1. Ge2NCl, two-dimensional structure: SCAN electron affinity 4.10 eV
2. GeBiSbTe4, two-dimensional structure: DFT (LDA) (remark: doubtful) electron affinity 4.98 eV
3. GeTiO3, two-dimensional structure: DFT-HSE06 electron affinity 3.51 eV
4. BiAsSe2Te, two-dimensional structure, isotropic in-plane strain of -2%: DFT-PBE (remark: doubtful) electron affinity 4.66 eV